DFT results

[PET-OMat-S (machine-learned potential)] trigonal HfY2N3 (P-3m1, no. 164): bulk modulus K = 186 GPa
[PET-OMAD-S (machine-learned potential)] cubic CdCa2H6 (Fm-3m, no. 225): bulk modulus K = 48 GPa